Simulation summary

crystal; symmetry; case; functional; result
SnGe3C2; #156; P = 5 GPa; r2SCAN; volume per atom 16.2 A^3/atom
Rb2SiGeH6; #6; -; LDA; bulk modulus B0 17 GPa